First-principles data

a 6-layer stack of BN in Ab Ca Ab Bc Ca Ab stacking, sites lettered from the bottom, anions in capitals | r2SCAN+rVV10 (remark: not checked against measurements) | site-averaged electrostatic potential difference φ_2 − φ_1 (layers indexed bottom to top) -90.3 mV | upward e⁻ transfer (layer 1 → layer 2) 2.99 ×10¹² cm⁻² | site-averaged electrostatic potential difference φ_3 − φ_2 (layers indexed bottom to top) 123.1 mV | upward e⁻ transfer (layer 2 → layer 3) -3.27 ×10¹² cm⁻² | site-averaged electrostatic potential difference φ_4 − φ_3 (layers indexed bottom to top) 125.2 mV | upward e⁻ transfer (layer 3 → layer 4) -3.23 ×10¹² cm⁻²